Calculated properties

Compound; Symmetry; System; Method; Remark; Result; lab value
MnP-type nickel monosilicide(100) slab; Pnma, orthorhombic; 10.4 Å slab; GGA-PBE; -; work function 4.83 eV; NiSi (Pnma): work function 4.82 eV
ordered WSe0.5Te1.5; Pm, monoclinic; -; PBE+D3(BJ); -; theoretical band gap 0.00 eV; -
eta-AuSn4(001) slab; Ccce, orthorhombic; 6.7 Å slab; rev-vdW-DF2; doubtful: it includes the strain energy of another functional's geometry; surface energy 0.59 J/m2; -
GeSe2 (germanium diselenide); Fdd2, orthorhombic; (010) surface plane, 9.7 Å slab; DFT-LDA; -; surface energy 0.41 J/m2; -
Al3PAs2; I-4m2, tetragonal; -; GGA-PBE; -; "theoretical widest gap near the Fermi level 1.447 eV; theoretical gap between filled and empty levels 1.447 eV"; -
SnSi4Ge2C3; Imm2, orthorhombic; -; GGA-PBE; -; "density 4.439 g/cm³; mean distance to the nearest neighbour 2.058 Å; lattice constant a 3.513 Å; lattice constant b 17.44 Å; lattice constant c 5.037 Å; mean distance from Ge to its 4 nearest neighbours 2.380 Å"; -
MoSeTe; R3m, rhombohedral; 2D sheet, layer count 1; MACE-MPA-0+D3(BJ) (machine-learned potential); -; cleavage energy 0.57 J/m2; -
Ta2NbIr(110) slab; Fm-3m, cubic; 9.0 Å slab; GGA-PBEsol; -; density of states within about 0.2 eV of the Fermi level 0.776 states/eV per atom; -
ordered InSe0.75S0.25; Cm, monoclinic; -; TPSS; -; theoretical smallest direct gap 0.674 eV; -
ScGe2SbTe5; P3m1, trigonal; neutral germanium vacancy (site 1 of 2), 36-atom supercell, referenced to the pure elements; PET-OMat-S (machine-learned potential); doubtful: it includes the strain energy of another functional's geometry; defect formation energy -0.06 eV; -
IrPd2(010) slab; Cmmm, orthorhombic; 5.8 Å slab; GGA-PBEsol; -; density of states within about 0.2 eV of the Fermi level 1.723 states/eV per atom; -
TiAl2; Cmmm; (100) surface, 5.9 Å film; PET-MAD-S 1.6 (machine-learned potential); -; surface energy 1.90 J/m2; -
InGa5Se6; -; sheet; PBE+D3(BJ); doubtful; ionization energy 5.81 eV; -
Mo (molybdenum); -; thin film exposing the (001) face, t ≈ 8 Å, outermost Mo atoms replaced with Ag; GGA-PBEsol; -; "mean distance to the nearest neighbour 2.744 Å; height between the outermost atoms 6.600 Å; distance from a replaced site to the nearest atom of the rest of the film 2.868 Å"; -
PdCu3; P4/mmm, tetragonal; biaxially strained by -2% in the (001) plane; GGA-PBEsol; -; density of states within about 0.4 eV of the Fermi level 0.340 states/eV per atom; -
Th2AlH4; I4/mcm; neutral Al vacancy, 42-atom cell, from the pure elements; optB88-vdW; doubtful: it includes the strain energy of another functional's geometry; defect formation energy 1.78 eV; -
GeBiSbTe4; -; sheet; DFT-LDA; doubtful; electron affinity 4.93 eV; -
InGa2AlSb3As; Cm, monoclinic; -; GGA-PBE; -; "highest zone-centre vibration of the computed cell 313.3 cm⁻¹; energy of mixing from InGa2AlSb4 and InGa2AlAs4 in the Cm structure 33.19 meV/atom"; -
BaSi2; P6/mmm; (11-20) surface, 10.2 Å film; GGA-PBE; -; density of states within about 0.2 eV of the Fermi level 0.321 states/eV per atom; -
bismuthinite (bismuth sulfide); Pnma, orthorhombic; -; HSE; -; theoretical band gap 1.90 eV; band gap 1.3 eV (direct)
ordered GaAs0.4Sb0.6(100) slab; Imm2, orthorhombic; 6.3 Å slab; r²SCAN; -; "mean distance to the nearest neighbour 2.527 Å; distance between the film's outermost nuclei 4.941 Å; shortest distance between two atoms 2.431 Å"; -
In2AlSb2As; P3m1, trigonal; neutral indium on the antimony site (next to 3 Al and 1 In), 24-atom supercell, referenced to the pure elements; GGA-PBEsol; -; defect formation energy 1.67 eV; -
ZnSiO3 (zinc metasilicate); R32, rhombohedral; gallium incorporated on the silicon sublattice, 1 of 8 replaced; DFT-LDA; -; "theoretical widest gap near the Fermi level 3.134 eV; theoretical gap between filled and empty levels 0.000 eV"; -
ScZnAlO4; R3m; neutral O vacancy (next to 1 Al and 3 Sc), under -3% of biaxial strain in the (0001) plane (on the ordered crystal's own axes), 28-atom cell, from the pure elements; WC; doubtful: it includes the strain energy of another functional's geometry; defect formation energy 7.10 eV; -